{"formula": "ScRuCo2C", "sg": "P4/mmm", "xc": "r²SCAN", "c13 [GPa]": 106.4, "c33 [GPa]": 478.9, "c44 [GPa]": 104.8, "largest local spin magnetic moment μ_spin [μB]": 1.012, "VRH Poisson's ratio": 0.280, "isotropic aggregate V_P [km s⁻¹]": 6.653}
{"formula": "(100) Cu2InAlS4 surface", "sg": "I-42m", "case": "13.5 Å thick", "xc": "r²SCAN", "surface energy γ [J/m2]": 1.0}
{"formula": "WC-type MoN", "sg": "P-6m2", "case": "Br replacing N (Br(N)), doped with 12.5% bromine", "xc": "LDA", "density of states within about 0.4 eV of the Fermi energy [states/eV per atom]": 0.420}
{"formula": "(110) Mn2CoSn surface", "sg": "F-43m", "case": "4.2 Å thick", "xc": "GGA-PBEsol", "remark": "doubtful: the cells may be in different spin or electronic states, so their differences needn't come from the stated change", "magnetic moment [Bohr magnetons per atom]": 2.1}
{"formula": "InAl4As2Sb3", "sg": "Cm", "xc": "GW (G0W0@PBE)", "computed lowest direct band-gap energy E_dir [eV]": 1.464}
{"formula": "OsClBr3", "sg": "Cc", "case": "neutral Cl antisite on the Br site (Cl(Br)) (site 2 of 3), 30 atoms per supercell", "xc": "HISS", "computed largest gap near E_F [eV]": 1.666, "computed energy of the lowest unoccupied state relative to the highest occupied state [eV]": 1.666, "total spin moment m_s of the cell [μB]": 12, "largest local spin magnetic moment μ_spin [μB]": 1.364}
{"formula": "Nb2V5Mo5", "sg": "C2/m", "case": "neutral vanadium antisite on the Nb site, 36-atom supercell, referenced to the pure elements", "xc": "GGA-PBEsol", "formation energy [eV]": -0.1}
{"formula": "Cr2RhN", "sg": "R3m", "case": "(11-20) surface, 8.0 Å film", "xc": "GGA-PBEsol", "surface energy γ [J/m2]": 2.9}
{"formula": "La5CSe4", "sg": "I4", "case": "neutral native La interstitial (La(i)), 40-atom supercell, referenced to the pure elements", "xc": "r²SCAN", "formation energy [eV]": 3.0}
{"formula": "AgVF6", "sg": "C2/m", "case": "(100) surface, 7.8 Å film", "xc": "MS1", "CBM depth below vacuum [eV]": 6.4}
{"formula": "ZrTi3V2C6", "sg": "C2/m", "case": "(110) surface, 8.7 Å film", "xc": "BLYP", "density of states within about 0.2 eV of the Fermi energy [states/eV per atom]": 0.378}
{"formula": "In3GaAs4", "sg": "Pm", "xc": "r²SCAN", "unit-cell parameter a [Å]": 6.963, "length of lattice vector b [Å]": 4.226, "length of lattice vector c [Å]": 7.339}
{"formula": "W3PN2", "sg": "P-62c", "xc": "r²SCAN", "heat of formation [eV/atom]": 0.0}
{"formula": "YPd2Al3", "sg": "P6/mmm", "case": "neutral Pd vacancy, 54-atom cell", "xc": "r²SCAN", "average outward displacement of the defect's nearest neighbors [Å]": -0.035, "maximum displacement of a host atom from its unrelaxed position [Å]": 0.041}
{"formula": "Ca6As3O2", "sg": "Fmmm", "case": "Sb replacing As (Sb(As)) (8-fold site), 1/9 substitution", "xc": "LDA", "density of states within about 0.4 eV of the Fermi energy [states/eV per atom]": 0.516}
{"formula": "Al2InGaN4", "sg": "I-4", "xc": "MACE-MPA-0 (machine-learned potential)", "transverse elastic wave velocity in the polycrystal [km s⁻¹]": 4.327, "Θ_D (elastic) [K]": 625.6}
{"formula": "(110) Co3Zn surface", "sg": "P4/mmm", "case": "5.3 Å thick", "xc": "HSE", "remark": "doubtful: the cells may be in different spin or electronic states, so their differences needn't come from the stated change", "density of states within about 0.2 eV of the Fermi energy [states/eV per atom]": 0.252, "spin polarization near the Fermi level [%]": -8.12, "largest local spin magnetic moment μ_spin [μB]": 2.054}
{"formula": "Sr3In3SnGe2H3", "sg": "R3", "xc": "PET-OMAD-S+D3(BJ) (machine-learned potential)", "heat of formation [eV/atom]": -0.5}
{"formula": "YPd4Au3", "sg": "Pmma", "case": "Pt replacing Au (Pt(Au)) (site 2 of 3), 1/12 substitution", "xc": "HSE", "remark": "doubtful: it includes the strain energy of another functional's geometry", "energy of substitution [eV]": 0.0}
{"formula": "Sc3AlN4", "sg": "P-43m", "xc": "r²SCAN0", "ΔH_mix relative to AlN (F-43m) and ScN (F-43m) [meV per atom]": 85.58}
{"formula": "cubic GaN", "xc": "HSE", "computed largest gap near E_F [eV]": 3.006, "computed energy of the lowest unoccupied state relative to the highest occupied state [eV]": 3.006, "lab value": "band gap = 3.23 eV (β, 300 K, direct)"}
{"formula": "CsZn4As3", "sg": "P4/mmm", "case": "neutral As monovacancy (V(As)) (8-fold site), 32-atom supercell, referenced to the pure elements", "xc": "LDA", "remark": "doubtful: it includes the strain energy of another functional's geometry", "formation energy [eV]": 2.1}
{"formula": "(11-20) BaZrP2 surface", "sg": "R-3m", "case": "9.8 Å thick", "xc": "vdW-DF-cx", "remark": "doubtful: it includes the strain energy of another functional's geometry", "surface energy γ [J/m2]": 1.1}
{"formula": "La3AgO6", "sg": "P2/m", "xc": "RS-DDH", "computed energy of the lowest unoccupied state relative to the highest occupied state [eV]": 2.768}
{"formula": "Si2CGe", "sg": "Fmm2", "xc": "r²SCAN", "unit-cell parameter a [Å]": 3.495, "length of lattice vector b [Å]": 8.844, "length of lattice vector c [Å]": 8.465, "D_calc [g/cm3]": 3.575, "average nearest-neighbour interatomic distance [Å]": 1.958, "smallest interatomic separation [Å]": 1.924}
{"formula": "LiCaCoH6", "sg": "F-43m", "case": "(110) surface, 7.1 Å film", "xc": "TASK", "CBM depth below vacuum [eV]": 2.3}
{"formula": "MnCoO4", "sg": "C2/m", "xc": "r²SCAN+D3(BJ)", "unit-cell parameter a [Å]": 10.14, "length of lattice vector b [Å]": 2.835, "length of lattice vector c [Å]": 4.861}
{"formula": "Na4BrI3", "sg": "Pm-3m", "case": "neutral Br monovacancy (V(Br)), 32 atoms per supercell", "xc": "r²SCAN", "average outward displacement of the defect's nearest neighbors [Å]": 0.103, "maximum displacement of a host atom from its unrelaxed position [Å]": 0.103}
{"formula": "Cu2MoCl6", "sg": "R-3", "case": "free-standing 2D crystal, 2L", "xc": "LDA", "computed VBM–CBM gap [eV]": 0.0}
{"formula": "Ca3Mn2O7", "sg": "Cmc2_1", "case": "Al replacing Mn (Al(Mn)), doped with 25% aluminum", "xc": "GGA-PBEsol", "remark": "not the ground state", "total spin moment m_s of the cell [μB]": 8, "largest local spin magnetic moment μ_spin [μB]": 2.345}
{"formula": "BaSrTiRuO6", "sg": "F-43m", "xc": "SevenNet-0 (machine-learned potential)", "K_0 [GPa]": 153}
{"formula": "LuTi2Ir2", "sg": "Fmmm", "xc": "HSE", "atomic volume [A^3/atom]": 19}